Simulation summary

With r2SCAN ΔSCF on r2SCAN+rVV10 geometries, we obtain for a surface Zr atom (bonded to 6 O, and to F of the adsorbate; 1.6 Å below the adsorbate-free surface's top heavy atom) beside intact adsorbed XeF2 on hydroxylated monoclinic ZrO2(-111), with 4.5 bridging OH per nm² (coverage 0.75 per nm²) (remark: its lab check passed, but had no case like this; its calibration, in a metal, may not carry over; at best metastable, as a reacted form is lower; less sure for a transition metal in a compound) a binding energy Eb of the zirconium 3d5/2 level with respect to the vacuum level of the surface without adsorbates (calibrated to one measured line) of 185.95 eV.

Calculations on a Zr atom (in C6H18N3Zr; bonded to 3 N, and to 4 O of the surface) of the adsorbed product of the step O-H* + Zr(NMe2)4 → O-Zr(NMe2)3* + HNMe2 on hydroxylated β-Ga2O3(010), with 5.8 terminal OH and 5.8 bridging OH per nm² (coverage 0.73 per nm²) with PBEsol ΔSCF on r2SCAN+rVV10 geometries (remark: its lab check passed, but had no case like this; its calibration, in a metal, may not carry over; the product may have lower forms; less sure for a transition metal in a compound) yield a binding energy Eb of the zirconium 3d5/2 level with respect to the vacuum level of the surface without adsorbates (calibrated to one measured line) of 185.27 eV.

With PBEsol ΔSCF on r2SCAN+rVV10 geometries, we obtain for a Zr atom (bonded to 4 N, and to 2 Ru of the surface) of intact adsorbed Zr(NEtMe)4 on clean Ru(0001) (areal coverage of 0.63 per square nanometer) (remark: its lab check passed, but had no case like this; its calibration, in a metal, may not carry over; less sure for a transition metal in a compound) a Zr 3d5/2 BE (vs. EF, one-point calibration to experiment) of 179.77 eV.

With PBEsol ΔSCF on r2SCAN+rVV10 geometries, we obtain for a Zr atom (in C9H24N3Zr; bonded to 3 N, and to 2 O of the surface) of the adsorbed product of the step O-H* + Zr(NEtMe)4 → O-Zr(NEtMe)3* + HNEtMe on amorphous Ta2O5 with a surface OH density of 4.7 nm⁻² (areal coverage of 0.79 per square nanometer) (remark: its lab check passed, but had no case like this; one small patch, and a learned potential made the glass; the surface is metastable, as it has a lower form; its calibration, in a metal, may not carry over; the product may have lower forms; less sure for a transition metal in a compound) a binding energy Eb of the zirconium 3d5/2 level with respect to the vacuum level of the surface without adsorbates (calibrated to one measured line) of 184.99 eV.

With r2SCAN ΔSCF on r2SCAN+rVV10 geometries, we obtain for a Zr atom (bonded to 3 N and 5 C, and to As of the surface) of intact adsorbed ZrCp(NMe2)3 on bare GaAs(110) (coverage 0.74 per nm²) (remark: its lab check passed, but had no case like this; its calibration, in a metal, may not carry over; less sure for a transition metal in a compound) a binding energy Eb of the zirconium 3d5/2 level with respect to the vacuum level of the surface without adsorbates (calibrated to one measured line) of 185.87 eV.

Calculations on a Zr atom (bonded to 4 Cl, and to 2 Ge of the surface) of intact adsorbed ZrCl4 on Si0.5Ge0.5(100)-p(2×2) (clean, asymmetric-dimer model) (areal coverage of 0.82 per square nanometer) with r2SCAN ΔSCF on r2SCAN+rVV10 geometries (remark: its lab check passed, but had no case like this; one random arrangement of the alloy; its calibration, in a metal, may not carry over; less sure, as electrons probably drifted into a level that the hole pulls down; less sure for a transition metal in a compound) yield a binding energy Eb of the zirconium 3d5/2 level with respect to the vacuum level of the surface without adsorbates (calibrated to one measured line) of 186.62 eV.

Calculations on a Zr atom (in C8H24N4Zr; bonded to 4 N, and to 2 F of the surface) of reacted Zr(NMe2)4 (split into C4H12F2N2Zr (with F2 from the slab, with no bond to the surface) and 2 × C2H6N (on Si)) on (2×1)-reconstructed Si(100) surface with each dimer atom capped by one F (areal coverage of 0.85 per square nanometer) with HSE06 ΔSCF on r2SCAN+rVV10 geometries (remark: its lab check passed, but had no case like this; its calibration, in a metal, may not carry over; other products may be lower; less sure for a transition metal in a compound) yield a binding energy Eb of the zirconium 3d5/2 level with respect to the vacuum level of the surface without adsorbates (calibrated to one measured line) of 186.75 eV.